DFT results

At the r2SCAN on HSE06 geometries level, the complex formed by a Mg-for-Si substitution and a S-for-O substitution (MgSi–SO) in low quartz (silicon(IV) oxide) (charge +1, spin 1/2, about C1 symmetry, nucleus: O with 1 Si at 1.59 Å and 1 Mg at 1.86 Å, 2.53 Å from the atom with the most spin) (remark: this charge is never the stable one; in a test radical the isotropic part was over 25% off the all-electron value) shows an isotropic ¹⁷O hyperfine coupling a of -53.3 MHz and an axial ¹⁷O hyperfine coupling b (A∥ = a + 2b) of -22.1 MHz. At the DD-PBE0 on HSE06 geometries level, the complex formed by a Ga-for-Zr substitution and an O vacancy (GaZr–VO) in monoclinic zirconium(IV) oxide (P2_1/c) (charge -2, spin 1/2, on the O site with 3 Zr at a mean 2.09 Å, about C1 symmetry, nucleus: O with 4 Zr at 2.14 to 2.28 Å, 2.21 Å from the atom with the most spin) shows an isotropic ¹⁷O hyperfine coupling a of -0.10 MHz, an axial ¹⁷O hyperfine coupling b (A∥ = a + 2b) of -5.92 MHz, a quadrupole coupling eQVzz/h of ¹⁷O of -0.32 MHz and a net spin on the atom (in its Voronoi cell) of 0.066 electrons. According to PBEsol on HSE06 geometries, the complex formed by a Fe-for-Ga substitution and an O-for-N substitution (FeGa–ON) in gallium mononitride (charge +1, spin 5/2, about Cs symmetry, nucleus: O with 3 Ga at 2.02 to 2.04 Å and 1 Fe at 2.03 Å, part of the defect, 2.03 Å from the atom with the most spin) has an isotropic ¹⁷O hyperfine coupling a of -9.64 MHz, an axial ¹⁷O hyperfine coupling b (A∥ = a + 2b) of -2.16 MHz, a quadrupole coupling eQVzz/h of ¹⁷O of 1.11 MHz and a net spin on the atom (in its Voronoi cell) of 0.130 electrons. According to r2SCAN on HSE06 geometries, a Pt-for-Ti substitution (PtTi) in tetragonal strontium titanium trioxide (I4/mcm) (charge +1, spin 1/2, about C1 symmetry, nucleus: O with 1 Pt at 1.93 Å, 1 Ti at 2.07 Å and 2 Sr at 2.65 to 2.68 Å, 1.93 Å from the atom with the most spin) (remark: some of the distortion may be the host's own; in a test radical the isotropic part was over 25% off the all-electron value) has an isotropic ¹⁷O hyperfine coupling a of -16.2 MHz and an axial ¹⁷O hyperfine coupling b (A∥ = a + 2b) of -22.4 MHz. According to DD-PBE0 on HSE06 geometries, an Y-for-Zr substitution (YZr) in hafnium zirconate (Pc) (polar orthorhombic phase, Hf and Zr in alternate (001) planes, charge +1, spin 1, about C1 symmetry, nucleus: O with 2 Zr at 2.07 to 2.15 Å and 1 Hf at 2.16 Å, 2.58 Å from the atom with the most spin) (remark: a lower, rearranged state exists) has an isotropic ¹⁷O hyperfine coupling a of -5.92 MHz, an axial ¹⁷O hyperfine coupling b (A∥ = a + 2b) of -7.35 MHz and a net spin on the atom (in its Voronoi cell) of 0.096 electrons. According to PBEsol on HSE06 geometries, the complex formed by a Li-for-Zn substitution and a N-for-O substitution (LiZn–NO) in zinc monoxide (charge -1, spin 1/2, about C3v symmetry, nucleus: O with 1 Li at 1.92 Å and 3 Zn at 1.93 to 1.94 Å, 3.35 Å from the atom with the most spin, mean of 3 alike) has an isotropic ¹⁷O hyperfine coupling a of -0.76 MHz, an axial ¹⁷O hyperfine coupling b (A∥ = a + 2b) of -1.75 MHz, a quadrupole coupling eQVzz/h of ¹⁷O of 2.85 MHz and a net spin on the atom (in its Voronoi cell) of 0.009 electrons. At the DD-PBE0 on HSE06 geometries level, the complex formed by a Hf-for-Al substitution and a N-for-O substitution (HfAl–NO) in theta-aluminum(III) oxide (charge -1, spin 1/2, on the Al site with 6 O at a mean 1.93 Å and the O site with 4 Al at a mean 1.93 Å, about Cs symmetry, nucleus: O with 3 Al at 1.77 to 1.86 Å, 3.4 Å from the atom with the most spin) shows an isotropic ¹⁷O hyperfine coupling a of -34.6 MHz, an axial ¹⁷O hyperfine coupling b (A∥ = a + 2b) of -3.51 MHz, a quadrupole coupling eQVzz/h of ¹⁷O of 3.06 MHz and a net spin on the atom (in its Voronoi cell) of 0.050 electrons. At the r2SCAN on HSE06 geometries level, the complex formed by an Al-for-Si substitution and an Al-for-Si substitution (AlSi–AlSi) in hafnon (hafnium(IV) silicate) (charge -1, spin 1/2, about Cs symmetry, nucleus: O with 1 Al at 1.81 Å and 2 Hf at 2.19 to 2.33 Å, with the most spin) (remark: this charge is never the stable one; in a test radical the isotropic part was over 25% off the all-electron value) shows an isotropic ¹⁷O hyperfine coupling a of -73.6 MHz and an axial ¹⁷O hyperfine coupling b (A∥ = a + 2b) of -94.3 MHz. At the r2SCAN on HSE06 geometries level, the complex formed by a Be-for-Ga substitution and an In-for-Ga substitution (BeGa–InGa) in monoclinic gallium sesquioxide (charge 0, spin 1/2, on the Ga site with 4 O at a mean 1.84 Å and the Ga site with 6 O at a mean 2.00 Å, about C1 symmetry, nucleus: O with 3 Ga at 1.83 to 1.95 Å, 2.96 Å from the atom with the most spin) (remark: in a test radical the isotropic part was over 25% off the all-electron value) shows an isotropic ¹⁷O hyperfine coupling a of -5.03 MHz and an axial ¹⁷O hyperfine coupling b (A∥ = a + 2b) of -4.95 MHz. According to r2SCAN on HSE06 geometries, the complex formed by a Lu-for-Hf substitution and a Li interstitial (Lu_Hf–Li_i) in monoclinic hafnium(IV) oxide (P2_1/c) (charge +1, spin 1/2, about C1 symmetry, nucleus: O with 2 Hf at 2.14 to 2.16 Å and 1 Lu at 2.31 Å, with the most spin) (remark: in a test radical the isotropic part was over 25% off the all-electron value) has an isotropic ¹⁷O hyperfine coupling a of -73.9 MHz and an axial ¹⁷O hyperfine coupling b (A∥ = a + 2b) of -93.8 MHz. According to r2SCAN on HSE06 geometries, the complex formed by a F-for-O substitution and a Ga-for-Sn substitution (FO–GaSn) in rutile tin(IV) oxide (P4_2/mnm) (charge +1, spin 1/2, about Cs symmetry, nucleus: O with 1 Ga at 2.18 Å and 2 Sn at 2.20 to 2.21 Å, with the most spin) (remark: in a test radical the isotropic part was over 25% off the all-electron value) has an isotropic ¹⁷O hyperfine coupling a of -88.9 MHz and an axial ¹⁷O hyperfine coupling b (A∥ = a + 2b) of -110 MHz. At the DD-PBE0 on HSE06 geometries level, a Zn-for-Mg substitution (ZnMg) in magnesium monoxide (charge +1, spin 1/2, about D2h symmetry, nucleus: O with 6 Mg at 2.08 to 2.12 Å, 3.0 Å from the atom with the most spin, mean of 4 alike) shows an isotropic ¹⁷O hyperfine coupling a of -0.64 MHz, an axial ¹⁷O hyperfine coupling b (A∥ = a + 2b) of -1.55 MHz, a quadrupole coupling eQVzz/h of ¹⁷O of -0.33 MHz and a net spin on the atom (in its Voronoi cell) of 0.008 electrons.